Calculated properties

Li5Mn4O10 in P1, metal: Li, role: cathode, start: crystal by r2SCAN+U => lithium storage capacity with a lower cutoff voltage of 1.5 V 194 mAh/g, ΔV/V0 after Li uptake to a lower cutoff of 1.5 V 18 %